DFT results

[r2SCAN ΔSCF on r2SCAN+rVV10 geometries] amorphous Si2N2O (NH2: 1.7 nm⁻², OH: 3.4 nm⁻², NH: 3.4 nm⁻²), Br atom (no bond to the surface; accepting 3 H bonds from N, accepting an H bond from O) of reacted HBr (split into Br (with no bond to the surface) and H (on N)), coverage 0.85 per nm² (remark: its lab check passed, but had no case like this; one small patch, and a learned potential made the glass; the surface is metastable, as it has a lower form; other products may be lower): core-level Br 3d5/2 binding energy (from the vacuum level of the adsorbate-free surface, calibrated to one measured line) = 72.38 eV